First-principles data

monoclinic P21/c Hf$_{0.5}$Zr$_{0.5}$O$_{2}$ doped with 6.25% Ce on the cation sites, polar-phase (001) in-plane lattice, ε$_{∥}$ = -3%, this phase in its lowest-energy epitaxial orientation, single quasirandom Hf$_{15}$Zr$_{15}$Ce$_{2}$O$_{64}$ supercell | HSE06 on r2SCAN+rVV10 geometries (remark: not checked against measurements) | total energy relative to the ferroelectric orthorhombic (Pca2_1) film: -38.8 meV per formula unit
polar orthorhombic (Pca21) HfO2, clamped to the polar phase's (001) plane at -3% biaxial strain, in its own lowest orientation | r2SCAN meta-GGA (remark: not checked against measurements) | total energy relative to the ferroelectric orthorhombic (Pca2_1) film: -65.5 meV per formula unit
antipolar orthorhombic (Pbca) Hf0.5Zr0.5O2 with Al on 6.25% of the cation sites and compensating vacancies on 1.56% of the O sites, clamped to the polar phase's (001) plane at -1% biaxial strain, in its own lowest orientation, one quasi-random Hf15Zr15Al2O63 cell | HSE06 on r2SCAN+rVV10 geometries (remark: not checked against measurements) | total energy relative to the ferroelectric orthorhombic (Pca2_1) film: -0.7 meV per formula unit
monoclinic P21/c HfO$_{2}$ doped with 6.25% Ti on the cation sites, polar-phase (001) in-plane lattice, ε$_{∥}$ = -2%, this phase in its lowest-energy epitaxial orientation, single quasirandom Hf$_{30}$Ti$_{2}$O$_{64}$ supercell | HSE06 on r2SCAN+rVV10 geometries (remark: not checked against measurements) | total energy relative to the ferroelectric orthorhombic (Pca2_1) film: -62.3 meV per formula unit
HfO$_{2}$ in the orthorhombic Pbcn structure with 3.12% Mg on the cation sublattice and 1.56% charge-compensating vacancies on the O sublattice, polar-phase (001) in-plane lattice, ε$_{∥}$ = 0%, this phase in its lowest-energy epitaxial orientation, single quasirandom Hf$_{31}$MgO$_{63}$ supercell | HSE06 on r2SCAN+rVV10 geometries (remark: not checked against measurements) | total energy relative to the ferroelectric orthorhombic (Pca2_1) film: 23.1 meV per formula unit
polar Pca2₁ ZrO$_{2}$ containing Ba on 3.12% of cation sites together with compensating O-site vacancies on 1.56% of O sites, polar-phase (111) in-plane lattice, ε$_{∥}$ = +3%, this phase in its lowest-energy epitaxial orientation, single quasirandom Zr$_{31}$BaO$_{63}$ supercell | r2SCAN meta-GGA (remark: not checked against measurements) | total energy relative to the ferroelectric orthorhombic (Pca2_1) film: 0.0 meV per formula unit
polar Pca2₁ Hf$_{0.5}$Zr$_{0.5}$O$_{2}$ containing Y on 6.25% of cation sites together with compensating O-site vacancies on 1.56% of O sites, polar-phase (001) in-plane lattice, ε$_{∥}$ = -2%, this phase in its lowest-energy epitaxial orientation, single quasirandom Hf$_{15}$Zr$_{15}$Y$_{2}$O$_{63}$ supercell | r2SCAN meta-GGA (remark: not checked against measurements) | total energy relative to the ferroelectric orthorhombic (Pca2_1) film: -23.4 meV per formula unit
barium-doped tetragonal HfO$_{2}$ (space group P42/nmc) with Ba on 3.12% of its cation sites and compensating vacancies on 1.56% of its O sites, polar-phase (111) in-plane lattice, ε$_{∥}$ = -2%, this phase in its lowest-energy epitaxial orientation, single quasirandom Hf$_{31}$BaO$_{63}$ supercell | HSE06 on r2SCAN+rVV10 geometries (remark: the same calculation in r2SCAN+rVV10 missed its lab check; the tetragonal cell is distorted, and is tetragonal only on average) | total energy relative to the ferroelectric orthorhombic (Pca2_1) film: 21.2 meV per formula unit
antipolar o-ZrO$_{2}$ (Pbca) with 6.25% Gd cation substitution compensated by 1.56% vacancies on the O sublattice, polar-phase (001) in-plane lattice, ε$_{∥}$ = +3%, this phase in its lowest-energy epitaxial orientation, single quasirandom Zr$_{30}$Gd$_{2}$O$_{63}$ supercell | r2SCAN meta-GGA (remark: not checked against measurements) | total energy relative to the ferroelectric orthorhombic (Pca2_1) film: -14.9 meV per formula unit
antipolar o-HfO$_{2}$ (Pbca) with 3.12% Ca cation substitution compensated by 1.56% vacancies on the O sublattice, polar-phase (111) in-plane lattice, ε$_{∥}$ = -2%, this phase in its lowest-energy epitaxial orientation, single quasirandom Hf$_{31}$CaO$_{63}$ supercell | DFT-LDA (remark: not checked against measurements) | total energy relative to the ferroelectric orthorhombic (Pca2_1) film: -23.2 meV per formula unit
antipolar o-Hf$_{0.5}$Zr$_{0.5}$O$_{2}$ (Pbca) with 6.25% Sc cation substitution compensated by 1.56% vacancies on the O sublattice, polar-phase (001) in-plane lattice, ε$_{∥}$ = 0%, this phase in its lowest-energy epitaxial orientation, single quasirandom Hf$_{15}$Zr$_{15}$Sc$_{2}$O$_{63}$ supercell | DFT-LDA (remark: not checked against measurements) | total energy relative to the ferroelectric orthorhombic (Pca2_1) film: -11.9 meV per formula unit
tetragonal (P42/nmc) HfO2 with Si on 6.25% of the cation sites, clamped to the polar phase's (001) plane at -3% biaxial strain, in its own lowest orientation, one quasi-random Hf30Si2O64 cell | GGA-PBEsol (remark: the same calculation in r2SCAN+rVV10 missed its lab check; the tetragonal cell is distorted, and is tetragonal only on average) | total energy relative to the ferroelectric orthorhombic (Pca2_1) film: -39.6 meV per formula unit